First-principles data

Calculations on C10H5FN2 in P-1 with r²SCAN+rVV10 yield a ΔHf of 0.0 eV per atom.
With r2SCAN, we obtain for tetragonal Zr4GaP in P4/mcc an unscreened plasma energy of the conduction electrons of 3.03 eV, a lowest unscreened intraband plasma energy over electric-field directions of 2.66 eV, a lowest plasmon energy of 17.70 eV, a solar absorptance of an opaque sample of 42 %, a daylight transmission at 10 nm thickness of 24 % and a bandwidth of hyperbolic dispersion of 0.00 eV.